According to DFT-r2SCAN, Cu2HfTeSeS (C2/m) (at 300 K) has a median heat-carrier MFP of 59 nm, a v_median of heat-carrying phonons of 1.8 km/s and a median phonon scattering time for heat-carrying modes of 27 ps.
At the DFT-r2SCAN level, InPS4 (I-4) (at T = 300 K) shows a median heat-carrier MFP of 43 nm, a v_median of heat-carrying phonons of 2.0 km/s and a median phonon scattering time for heat-carrying modes of 20 ps.
According to DFT-r2SCAN, monoclinic Ta6S (at T = 600 K) has a median heat-carrier MFP of 28 nm, a v_median of heat-carrying phonons of 2.1 km/s and a median phonon scattering time for heat-carrying modes of 13 ps.
According to DFT-r2SCAN, Ca2MgWO6 (P21/c) (at 600 K) has a median heat-carrier MFP of 15 nm, a v_median of heat-carrying phonons of 3.3 km/s and a median phonon scattering time for heat-carrying modes of 3.8 ps.
According to r2SCAN+rVV10, SbS2 (C2/m) (at 300 K) has a median heat-carrier MFP of 9.2 nm, a v_median of heat-carrying phonons of 1.9 km/s and a median phonon scattering time for heat-carrying modes of 4.8 ps.
According to DFT-r2SCAN, CaRuO4 (Pbcn) (at 600 K) has a median heat-carrier MFP of 3.0 nm, a v_median of heat-carrying phonons of 2.2 km/s and a median phonon scattering time for heat-carrying modes of 1.4 ps.
At the r2SCAN+rVV10 level, CsCeTe4 (P4/nbm) (at T = 300 K) shows a median heat-carrier MFP of 17 nm, a v_median of heat-carrying phonons of 1.6 km/s and a median phonon scattering time for heat-carrying modes of 11 ps.
At the DFT-r2SCAN level, PdTiTeO6 (P-31c) (at T = 300 K) shows a median heat-carrier MFP of 49 nm, a v_median of heat-carrying phonons of 2.9 km/s and a median phonon scattering time for heat-carrying modes of 16 ps.
According to r2SCAN+U, huntite-type LaFe3(BO3)4 (at T = 300 K) has a median heat-carrier MFP of 11 nm, a v_median of heat-carrying phonons of 2.8 km/s and a median phonon scattering time for heat-carrying modes of 3.8 ps.
According to r2SCAN+rVV10, Cd3BeTe4 (I-42m) (at T = 300 K) has a median heat-carrier MFP of 110 nm, a v_median of heat-carrying phonons of 1.6 km/s and a median phonon scattering time for heat-carrying modes of 60 ps.
At the r2SCAN+rVV10 level, TiP2S8 (P-4n2) (at T = 300 K) shows a median heat-carrier MFP of 31 nm, a v_median of heat-carrying phonons of 1.8 km/s and a median phonon scattering time for heat-carrying modes of 14 ps.
At the DFT-r2SCAN level, Ag6TeO6 (R-3) (at T = 300 K) shows a median heat-carrier MFP of 1.6 nm, a v_median of heat-carrying phonons of 1.7 km/s and a median phonon scattering time for heat-carrying modes of 0.99 ps.
According to DFT-r2SCAN, Sr3Ga3SbSi2O14 (P321) (at T = 600 K) has a median heat-carrier MFP of 3.2 nm, a v_median of heat-carrying phonons of 2.5 km/s and a median phonon scattering time for heat-carrying modes of 1.2 ps.
According to r2SCAN+rVV10, SrCa3Se4 (P4/mmm) (at T = 600 K) has a median heat-carrier MFP of 15 nm, a v_median of heat-carrying phonons of 2.4 km/s and a median phonon scattering time for heat-carrying modes of 6.3 ps.
At the DFT-r2SCAN level, GdVO4 (P4/nbm) (at T = 600 K) shows a median heat-carrier MFP of 9.3 nm, a v_median of heat-carrying phonons of 2.9 km/s and a median phonon scattering time for heat-carrying modes of 2.8 ps.
According to DFT-r2SCAN, AgSi2BO6 (C2/c) (at T = 300 K) has a median heat-carrier MFP of 3.7 nm, a v_median of heat-carrying phonons of 3.3 km/s and a median phonon scattering time for heat-carrying modes of 1.1 ps.
At the DFT-r2SCAN level, pyrite-type MnS2 (at T = 600 K) shows a median heat-carrier MFP of 15 nm, a v_median of heat-carrying phonons of 3.0 km/s and a median phonon scattering time for heat-carrying modes of 3.9 ps.
According to DFT-r2SCAN, LiGdCl4 (I41/a) (at 300 K) has a median heat-carrier MFP of 23 nm, a v_median of heat-carrying phonons of 1.9 km/s and a median phonon scattering time for heat-carrying modes of 10 ps.
At the DFT-r2SCAN level, Na2ZrSe3 (C2/m) (at T = 300 K) shows a median heat-carrier MFP of 15 nm, a v_median of heat-carrying phonons of 2.1 km/s and a median phonon scattering time for heat-carrying modes of 6.8 ps.
According to r2SCAN+U, MnCrF5 (C2/c) (at T = 300 K) has a median heat-carrier MFP of 1.6 nm, a v_median of heat-carrying phonons of 2.8 km/s and a median phonon scattering time for heat-carrying modes of 0.58 ps.
At the DFT-r2SCAN level, Eu5Ru2O12 (C2/m) (at T = 300 K) shows a median heat-carrier MFP of 67 nm, a v_median of heat-carrying phonons of 2.7 km/s and a median phonon scattering time for heat-carrying modes of 18 ps.
According to DFT-r2SCAN, CaBi2O6 (P4_2/mnm) (at T = 600 K) has a median heat-carrier MFP of 24 nm, a v_median of heat-carrying phonons of 2.6 km/s and a median phonon scattering time for heat-carrying modes of 7.6 ps.
According to DFT-r2SCAN, SrAl2As2O7 (R32) (at T = 300 K) has a median heat-carrier MFP of 22 nm, a v_median of heat-carrying phonons of 2.7 km/s and a median phonon scattering time for heat-carrying modes of 7.2 ps.
According to DFT-r2SCAN, orthorhombic NiSe2 (at T = 600 K) has a median heat-carrier MFP of 12 nm, a v_median of heat-carrying phonons of 2.3 km/s and a median phonon scattering time for heat-carrying modes of 5.6 ps.